Simulation summary

Q: What does LAK on r²SCAN geometries give for a Ga atom (bonded to 4 O at 1.83 to 1.87 Å) in reduced-density amorphous InGaZnO₄ (ρ = 4.75 g cm⁻³) (defect-free, melt-quenched sample 8) (remark: such values missed their lab check; a learned potential made the glass)?
A: The ⁷¹Ga quadrupolar coupling constant C_Q is 23.5 MHz.

Task: estimate the HSE06 on r²SCAN geometries result for a Ga atom (bonded to 5 O at 1.87 to 2.17 Å) in amorphous Ga2O3 (defect-free, quenched sample 4) (remark: such values missed their lab check; a learned potential made the glass).
Answer: ⁷¹Ga quadrupolar coupling constant C_Q -20.3 MHz

Task: estimate the HSE06 on r²SCAN geometries result for a Ga atom (bonded to 5 O at 1.83 to 2.12 Å) in a-In-Ga-O (cation ratio In:Ga = 1:1) (defect-free, melt-quenched sample 2) (remark: such values missed their lab check; a learned potential made the glass).
Answer: ⁷¹Ga quadrupolar coupling constant C_Q -25.3 MHz

Q: What does HSE06 on r²SCAN geometries give for a Ga atom (bonded to 4 O; 3.87 Å from the defect) at an O vacancy (charge +2; the missing O was bonded to 3 Ga; nearest metals Ga at 2.5 Å, Ga at 2.7 Å, Ga at 3.3 Å, Zn at 3.3 Å and Zn at 3.4 Å) in amorphous mixed oxide of indium, gallium and zinc in the atomic proportions 1:2:1 (remark: such values missed their lab check; a learned potential made the glass; includes a lasting rearrangement of the glass)?
A: The ⁷¹Ga quadrupolar coupling constant C_Q is 13.5 MHz.

Task: estimate the r2SCAN result for a Ga atom (bonded to 4 O; 3.77 Å from the defect) at an O vacancy (charge +2; the missing O was bonded to 1 Ga and 3 Zn; nearest metals Zn at 2.0 Å, Zn at 2.3 Å, Zn at 2.5 Å, Ga at 3.2 Å and Ga at 3.2 Å) in a-Ga-Zn-O (cation ratio Ga:Zn = 1:1) (remark: such values missed their lab check; a learned potential made the glass; includes a lasting rearrangement of the glass).
Answer: ⁷¹Ga quadrupolar coupling constant C_Q -25.3 MHz and quadrupolar asymmetry parameter ηQ 0.54

Task: estimate the LAK on r²SCAN geometries result for a Ga atom (bonded to 4 O at 1.81 to 1.87 Å) (the higher in coupling of 2 such) in amorphous mixed oxide of indium, gallium and zinc in the atomic proportions 1:3:2 (defect-free, melt-quenched sample 4) (remark: such values missed their lab check; a learned potential made the glass).
Answer: ⁷¹Ga quadrupolar coupling constant C_Q 19.3 MHz

Task: estimate the r2SCAN result for a Ga atom (bonded to 4 O; 3.52 Å from the defect) at an O vacancy (charge +2; the missing O was bonded to 3 Ga; nearest metals Ga at 2.0 Å, Ga at 2.1 Å, Ga at 2.2 Å, Ga at 2.9 Å and Ga at 3.5 Å) in amorphous mixed oxide of indium, gallium and zinc in the atomic proportions 1:4:1 (remark: such values missed their lab check; a learned potential made the glass; includes a lasting rearrangement of the glass).
Answer: ⁷¹Ga quadrupolar coupling constant C_Q 15.1 MHz and quadrupolar asymmetry parameter ηQ 0.84

Task: estimate the r2SCAN result for a Ga atom (bonded to 4 O; 3.07 Å from the defect) at an O vacancy holding two H (charge +2; as one H on metal and a hydroxyl; the missing O was bonded to 3 Ga; nearest metals Ga at 1.6 Å, Ga at 2.0 Å, Ga at 2.7 Å, Ga at 3.4 Å and Ga at 3.4 Å) in a-Ga-Zn-O (cation ratio Ga:Zn = 2:1) (remark: such values missed their lab check; a learned potential made the glass; includes a lasting rearrangement of the glass).
Answer: ⁷¹Ga quadrupolar coupling constant C_Q 20.7 MHz and quadrupolar asymmetry parameter ηQ 0.65

Task: estimate the r2SCAN result for a Ga atom (bonded to 5 O at 1.87 to 2.24 Å) in amorphous mixed oxide of indium, gallium and zinc in the atomic proportions 2:2:1 (defect-free, melt-quenched sample 2) (remark: such values missed their lab check; a learned potential made the glass).
Answer: ⁷¹Ga quadrupolar coupling constant C_Q -22.8 MHz and quadrupolar asymmetry parameter ηQ 0.68